amorphous InGaZnO4 (cooled at 270 K/ps), Zn atom (neighbours O at 1.99, 2.00 and 2.17 Å; H at 1.73 Å; nearest metal Zn at 2.72 Å; 1.73 Å from the defect) at an O vacancy holding one H (charge -1; as H on metal; the missing O was bonded to 2 In and 2 Zn; nearest metals Zn at 1.8 Å, In at 2.1 Å, Zn at 2.1 Å, In at 2.4 Å and Ga at 3.3 Å) by LAK ΔSCF on r2SCAN geometries (remark: not checked against measurements; a learned potential made the glass; it may ionize in a larger cell; metals trap two of the electrons, and in HSE06 such forms are almost never as stable as charge +1; without the cell's charged background, about 0.2 eV higher per unit of positive charge) -> ΔBE(Zn 2p) relative to the Zn mean in the defect-free film 0.20 eV